DFT results

| compound | space group | case | functional | remark | E_vac − EF [eV] |
|---|---|---|---|---|---|
| Ir5Pt | Cmmm | (100) surface, 7.7 Å film | r2SCAN+SOC | - | 5.63 |
| MnSnS4 | - | neutral vacancy on the Sn sublattice in a sheet, 36-atom cell | PBEsol | - | 6.01 |
| MoCo2Pt | - | thin film exposing the (100) face, about 7 Å thick | TM | doubtful | 4.89 |
| Ti2Ta | - | (10-11) film, about 9 Å thick | HSE06 | - | 4.69 |
| BaZnAlSi2 | I-4m2 | (100) surface, 4.4 Å film | MS0 | - | 3.25 |
| BaCuSi | P213, cubic | (001) face, 13.1 Å film | r2SCAN | - | 2.86 |
| ordered Zr0.5Ti0.5Pd | P4/mmm, tetragonal | (110) face, 8.7 Å film | HSEsol | - | 3.90 |
| Mg2Y3Au3Zn | Amm2 | (010) surface, 19.5 Å film | HSE06 | - | 3.36 |
| Ta2WC3 | I4/mmm, tetragonal | (110) face, 8.8 Å film | r2SCAN+rVV10 | - | 3.85 |
| Hf3PtAl3Ge2 | P-62m, hexagonal | (10-10) face, 17.6 Å film | r2SCAN+SOC | - | 3.69 |
| Ba4Ag2N | - | thin film exposing the (010) face, about 12 Å thick (on the ordered crystal's own axes), with Pb for the outermost Ba | PBEsol | - | 2.92 |
| AgCuAl | P21/m, monoclinic | (100) face, 8.2 Å film | PBEsol | - | 4.17 |
| Ti2Rh6B | Fm-3m, cubic | (111) face, 13.5 Å film | HSE06 | - | 5.18 |
| Ir8Ni3 | C2/m, monoclinic | (001) face, 9.3 Å film | r2SCAN | - | 4.67 |
| Nb4V2C3 | P31m, trigonal | (10-10) face, 4.6 Å film | r2SCAN | - | 3.38 |
| Sc2Pd2Ga | Immm, orthorhombic | (100) face, 8.5 Å film | PBEsol | - | 4.17 |
| NbW2S3Te3 | Cm | sheet, 3 layers | rVV10 | doubtful | 5.02 |
| Ca3AuIn3Ge2 | P-62m, hexagonal | (10-10) face, 19.0 Å film | r2SCAN | - | 3.17 |
| AgCuAl3 | I4mm | (110) surface, 7.9 Å film | r2SCAN | - | 4.42 |
| Sr2Ni3 | - | (100) film, about 8 Å thick | r2SCAN | doubtful: the cells may be in different spin or electronic states, so their differences needn't come from the stated change | 2.74 |
| LaAu2Ag2 | I4/mmm, tetragonal | (100) face, 8.0 Å film | EV93 | - | 3.02 |
| W2Mo9 | C2/m, monoclinic | (100) face, 9.6 Å film | SOGGA | - | 4.38 |
| Pt8Al | - | thin film exposing the (100) face, about 8 Å thick ({110} on the underlying cubic axes), with Pd for the outermost Pt | r2SCAN | - | 4.70 |
| Sc3Rh | Pnma, orthorhombic | (010) face, 12.6 Å film | optPBE-vdW | - | 3.14 |